Calculated properties

| crystal | space group | system | theory | remark | surface energy σ [J m-2] | measured |
|---|---|---|---|---|---|---|
| RbZrFeAs2 | I-4m2 | (100) surface, 6.3 Å film | DFT-PBEsol | - | 0.98 | - |
| La<sub>3</sub>ScGe<sub>3</sub>(11-20) surface | P-6m2, hexagonal | film thickness 11.7 Å | PW91 | doubtful: it includes the strain energy of another functional's geometry | 0.91 | - |
| SrSiN<sub>2</sub>(010) surface | P2<sub>1</sub>/c, monoclinic | film thickness 10.9 Å | PET-OMat-S+D3(BJ) (machine-learned potential) | - | 1.84 | - |
| face-centered cubic tin(311) surface | - | film thickness 8.6 Å | DFT-PBEsol | doubtful: the cells may differ in a second way, such as a distortion that only some of them made, so their differences needn't come from the stated change | 0.47 | Sn (I41/amd): mean surface energy 0.69 J/m² |
| α-quartz GeO2 | P3221 | (0001) surface, 11.3 Å film | DFT-PBE | doubtful: it includes the strain energy of another functional's geometry | 1.10 | - |
| InGaAl2P4 | R3m | (11-20) surface, 9.8 Å film | DFT-PBEsol | - | 0.84 | - |
| AuCuIn<sub>2</sub>(10-10) surface | P-3m1, trigonal | film thickness 14.6 Å | PET-OMat-S (machine-learned potential) | - | 0.55 | - |
| γ-copper(I) bromide(110) surface | F-43m, cubic | film thickness 7.9 Å | RPBE | doubtful: it includes the strain energy of another functional's geometry | 0.00 | - |